UPt (001) surface [Cmcm], 9.9 Å thick film by DFT-LDA -> near-Fermi-level density of states (DOS, window half-width ≈ 0.2 eV) 2.525 states/eV per atom, spin polarization near the Fermi level 41.49 %, maximum local spin moment 1.509 μ_B
WMoRh2Co4 [Amm2] by GGA-PBEsol -> cell parameter a 4.133 angstrom, lattice parameter b 5.209 angstrom, cell parameter along the c axis 9.024 angstrom
L12 TiPt3 [Pm-3m], lithium atom occupying a platinum lattice site (Li_Pt), site fraction 1/24 by MACE-MPA-0 (machine-learned potential) -> energy of substitution 0.62 eV
SrCa3Zn2 [P4mm], Cu substituting for Zn (next to 4 Ca and 4 Sr), 1 in 8 by r²SCAN -> cell parameter a 3.746 angstrom, cell parameter along the c axis 13.50 angstrom, ⟨d_NN⟩ (dopant site, 8-fold coordination) 3.184 angstrom, change in average atomic volume -0.802 %
LiC6 (10-10) surface [P6/mmm], 11.2 Å thick film by r2SCAN+D3(BJ) (remark: doubtful: it includes the strain energy of another functional's geometry) -> surface energy 4.20 J/m2
TiMnTe4 [P-3m1], Bi substituting for Ti, 1 in 4 by HSE -> total magnetic moment per cell 12.3 μ_B, maximum local spin moment 4.074 μ_B
Mg3RhZn8 [Cm], neutral missing zinc atom (V_Zn) (site 2 of 4), 36-atom simulation cell, with respect to the elemental phases by r²SCAN -> formation enthalpy 0.75 eV
Mg2GeO4 [Imma], Nb substituting for Ge, 1 in 4 by LDA+U (remark: doubtful) -> total magnetic moment per cell 0.333 μ_B, maximum local spin moment 0.231 μ_B
Hf4Ti3C3N4 [R3m] by PET-OMat-S (machine-learned potential) -> Voigt–Reuss–Hill shear modulus 164.5 GPa, Young's modulus (Voigt–Reuss–Hill average) 403.2 GPa, c11 462.8 GPa, c12 133.6 GPa, c13 140.2 GPa, c33 446.4 GPa
Sn3PtS8 [R-3m] by r2SCAN50 -> calculated widest gap in the density of states around E_F 4.197 eV, calculated E_LUMO − E_HOMO 4.197 eV
corundum-type V2O3 [R-3c], Sb substituting for V, 1 in 16 by HSE -> near-Fermi-level density of states (DOS, window half-width ≈ 0.4 eV) 0.024 states/eV per atom, spin polarization near the Fermi level 98.77 %, total magnetic moment per cell 30 μ_B, maximum local spin moment 1.705 μ_B
Ta4GaSe4S4 [F-43m] by PET-MAD-S 1.6 (machine-learned potential) -> Voigt–Reuss–Hill shear modulus 24.86 GPa, Young's modulus (Voigt–Reuss–Hill average) 66.34 GPa, c11 93.14 GPa, c12 53.58 GPa, c44 28.96 GPa, max. Γ phonon freq. (computed cell) 366.2 cm^-1
Ti4CrN5 [R-3m], oxygen atom occupying a nitrogen lattice site (O_N) (site 3 of 3), O doping level: 6.67% by GGA-PBEsol -> near-Fermi-level density of states (DOS, window half-width ≈ 0.4 eV) 0.444 states/eV per atom, spin polarization near the Fermi level 4.75 %, total magnetic moment per cell 6.05 μ_B, maximum local spin moment 1.948 μ_B
V12CuGe3 [Pmmm] by GGA-PBEsol -> near-Fermi-level density of states (DOS, window half-width ≈ 0.4 eV) 1.286 states/eV per atom
Ta2MoCo8Ni [P3m1], neutral Co vacancy (next to 6 Co, 2 Mo, 1 Ni and 3 Ta), 36-atom cell, from the pure elements by GGA-PBEsol -> formation enthalpy 1.61 eV
FePd2O6 [P-31m], 2D form, 2-layer by LDA+U -> workfunction 7.47 eV
PbHg4Se5 [Imm2], (100) surface, 6.6 Å film by r²SCAN -> calculated band gap 1.04 eV
Ba2CuO3 [Immm], yttrium atom occupying a barium lattice site (Y_Ba), Y doping level: 25% by optB88-vdW -> near-Fermi-level density of states (DOS, window half-width ≈ 0.4 eV) 0.260 states/eV per atom
CaAuAl [P-62m] by SOGGA -> formation energy per atom -0.61 eV/atom
quadruple perovskite LuFe4Cu3O12, neutral missing iron atom (V_Fe), 40 atoms per supercell by r²SCAN -> near-Fermi-level density of states (DOS, window half-width ≈ 0.4 eV) 0.234 states/eV per atom, spin polarization near the Fermi level -19.30 %, total magnetic moment per cell 21.1 μ_B, maximum local spin moment 3.735 μ_B
La4SbSe3 [I4/mmm], tin atom occupying an antimony lattice site (Sn_Sb), site fraction 1/5 by r²SCAN -> cell parameter a 6.242 angstrom, cell parameter along the c axis 12.46 angstrom, ⟨d_NN⟩ (dopant site, 6-fold coordination) 3.122 angstrom, change in average atomic volume 0.174 %
MgScTiS4 [Imma], neutral Mg vacancy, 28-atom cell by GGA-PBEsol -> near-Fermi-level density of states (DOS, window half-width ≈ 0.4 eV) 0.424 states/eV per atom, spin polarization near the Fermi level 15.35 %, total magnetic moment per cell 0.854 μ_B, maximum local spin moment 0.267 μ_B
Mo5Ag [P2/m] by GGA-PBEsol -> lowest optical phonon frequency at Γ (imaginary shown as negative) 64.37 cm^-1
β-NaFeO2-type ZnGeN2, tungsten atom occupying a germanium lattice site (W_Ge), site fraction 1/8 by TPSS -> total magnetic moment per cell 1.926 μ_B, maximum local spin moment 1.379 μ_B